Calculations on the gas-phase reaction [Zn(Me-amd)2]2 → 2 Zn(Me-amd)2 (Me-amd: N,N'-dimethylacetamidinato) with a collision-limit estimate on ωB97M(2)//PBE0-D3(BJ) (remark: not checked against measurements) yield a log10 of an upper bound on the high-pressure rate constant in s⁻¹ (200 °C) of 5.3, a log10 of an upper bound on the high-pressure rate constant in s⁻¹ (300 °C) of 7.9 and a log10 of an upper bound on the high-pressure rate constant in s⁻¹ (400 °C) of 9.8.
Calculations on the gas-phase reaction Rh(C5Me5)(chd) → Rh(chd) + C5Me5 (chd: 1,3-cyclohexadiene) with a collision-limit estimate on ωB97M(2)//PBE0-D3(BJ) (remark: not checked against measurements; far from the other functionals; a structure keeps a stray imaginary mode) yield a log10 of an upper bound on the high-pressure rate constant in s⁻¹ (200 °C) of -32.7, a log10 of an upper bound on the high-pressure rate constant in s⁻¹ (300 °C) of -23.4 and a log10 of an upper bound on the high-pressure rate constant in s⁻¹ (400 °C) of -16.8.
Calculations on the gas-phase reaction In(SiH3)Cl2 → InCl2 + SiH3 with a collision-limit estimate on CCSD(T)//PBE0-D3(BJ) (remark: not checked against measurements) yield a log10 of an upper bound on the high-pressure rate constant in s⁻¹ (200 °C) of -10.4, a log10 of an upper bound on the high-pressure rate constant in s⁻¹ (300 °C) of -5.5 and a log10 of an upper bound on the high-pressure rate constant in s⁻¹ (400 °C) of -2.0.
Calculations on the gas-phase reaction Mo(CO)5(PH3) → Mo(CO)4(PH3) + CO with a collision-limit estimate on ωB97M-V//PBE0-D3(BJ) (remark: not checked against measurements) yield a log10 of an upper bound on the high-pressure rate constant in s⁻¹ (200 °C) of 0.9, a log10 of an upper bound on the high-pressure rate constant in s⁻¹ (300 °C) of 3.9 and a log10 of an upper bound on the high-pressure rate constant in s⁻¹ (400 °C) of 6.0.
With a collision-limit estimate on PBE0-D3(BJ), we obtain for the gas-phase reaction Hf(SiH3)4 → Hf(SiH3)3 + SiH3 (remark: not checked against measurements) a log10 of an upper bound on the high-pressure rate constant in s⁻¹ (400 °C) of -0.6.
With a collision-limit estimate on ωB97M(2)//PBE0-D3(BJ), we obtain for the gas-phase reaction HfI(OMe)3 → Hf(OMe)3 + I (remark: not checked against measurements) a log10 of an upper bound on the high-pressure rate constant in s⁻¹ (200 °C) of -24.0, a log10 of an upper bound on the high-pressure rate constant in s⁻¹ (300 °C) of -16.7 and a log10 of an upper bound on the high-pressure rate constant in s⁻¹ (400 °C) of -11.6.
Calculations on the gas-phase reaction Sc(C5Me5)3 → Sc(C5Me5)2 + C5Me5 with a collision-limit estimate on ωB97M-V//PBE0-D3(BJ) (remark: not checked against measurements) yield a log10 of an upper bound on the high-pressure rate constant in s⁻¹ (200 °C) of 6.9, a log10 of an upper bound on the high-pressure rate constant in s⁻¹ (300 °C) of 9.6 and a log10 of an upper bound on the high-pressure rate constant in s⁻¹ (400 °C) of 11.5.